Computed values

cubic CsSnBr3, under biaxial strain of +1.6% in the (001) plane | HSE06 | computed smallest valence-to-conduction band gap at the same k-point 1.179 eV